Calculated properties

Q: What does r²SCAN give for an extra H atom in amorphous Ti35Al15N50 (mean over cells, without zero-point energy) (remark: not checked against measurements; a learned potential made the glass)?
A: The ΔE_sol per atom from H2(g) at the lowest-energy site is -0.68 eV.